Calculated properties

reaction Ru(Me-amd)(CO)* → Ru(Me-amd)* + CO* on Ru(10-15), Me-amd: N,N'-dimethylacetamidinate
functional: harmonic transition-state theory on r2SCAN+rVV10//rev-vdW-DF2
remark: the same calculation in rev-vdW-DF2 missed its lab check on barriers
log10 of the forward rate constant in s⁻¹ at 200 °C: 10.7
log10 of the forward rate constant in s⁻¹ at 300 °C: 11.1
log10 of the forward rate constant in s⁻¹ at 400 °C: 11.4
log10(k_rev/s⁻¹) at 300 °C, per site at unit coverages: 9.5